compound & symmetry & case & theory & remark & result \\
\hline
NiAlIO6 & P42nm & neutral Al vacancy, Al-rich & r2SCAN & - & formation energy 11.47 eV \\
NiAs-type PtBi & P63/mmc & (21-30) surface & r2SCAN & - & work function 4.31 eV \\
Ca2SeS & R-3m & - & r2SCAN+rVV10 & - & shear modulus 41 GPa; Young's modulus 99 GPa \\
HfTi2C2 & R-3m & (01-15) surface plane & r2SCAN & - & surface energy 2.04 J/m² \\
Ba7Ca16CuBr48 & Cm & - & r2SCAN0 & the magnetic order is undecided & largest atomic moment 0.68 μB; magnetisation 0.00 T \\
ZnIn2As2Te & P3m1 & - & HSE06 & - & calculated least direct gap 0.77 eV; calculated band gap with spin-orbit coupling 0.60 eV \\
Al2TeO6 & P-31m & - & r2SCAN & - & depth of the self-trapped hole's level 1.66 eV; hole self-trapping energy 0.58 eV \\
Tl2WO6 & P2/c & (102) surface plane & r2SCAN & may be polar & surface energy 0.72 J/m² \\
TiIrO4 & Cmmm & - & r2SCAN & - & formation energy -2.07 eV per atom \\
Al2(CN2)3 & R-3c & - & r2SCAN & - & bulk modulus 113 GPa \\
LuSb3O9 & P21/m & - & r2SCAN & - & formation energy -1.97 eV per atom \\
double perovskite La2MgZrO6 & - & neutral oxygen vacancy defect & r2SCAN & - & change of the net moment by a vacancy 0.00 μB \\
Cu29Se16 & P1 & - & r2SCAN & - & magnetic moment 0.00 μB per atom \\
Pb2BeSi2O7 & C2/c & - & r2SCAN, of the electrons alone, at long wavelengths & - & birefringence 0.074; refractive index 1.962 \\
Ba3Sr2(O2)4F2 & C2/m & - & r2SCAN & - & shear modulus 39 GPa; Young's modulus 99 GPa \\
CsIrAs2Se6 & C2/m & - & r2SCAN & - & density-of-states mass of the electrons 0.72 mₑ; density-of-states mass of the holes 1.72 mₑ; mean hole mass in r2SCAN 1.12 mₑ; electrons' least distance to the next band, among the states near their edge 0.43 eV; electron mass in the lightest direction 0.17 mₑ; electron mass in the heaviest direction 1.83 mₑ \\
CeBiHf6Si8O32 & I-42m & - & r2SCAN & - & shear modulus 99 GPa; Young's modulus 257 GPa \\
KY2AgO4 & P-3m1 & - & r2SCAN & or more & hole mass in the heaviest direction 50 mₑ \\
Ag & Pmmm & - & r2SCAN+rVV10 & - & magnetic moment 0.00 μB per atom \\
CuCdZnTe3 & P-3m1 & (0001) surface & r2SCAN+rVV10 & - & surface energy 0.18 J/m² \\
Ti5Ga2 & P21/m & - & PBEsol & - & volume 15.8 Å³ per atom \\
ScHfN & R3m & dilute O solute & r2SCAN & - & heat of solution of O on N's site -6.99 eV; heat of solution of O on N's site at saturation 0.01 eV; change of volume by one atom of O on N's site -1.7 Å³ \\
NaCaSiTe3 & C2/m & - & HSE06 & - & calculated band gap 2.67 eV \\
Ta5Au4C3 & R-3m & (0001) surface plane & r2SCAN & on the first side of (0001), next to Au & barrier to splitting gaseous H2O in r2SCAN 1.29 eV; barrier to splitting adsorbed H2O in r2SCAN 1.58 eV; transition-state energy for splitting H2O in r2SCAN 1.29 eV; energy of H2O's fragments side by side in r2SCAN 0.78 eV \\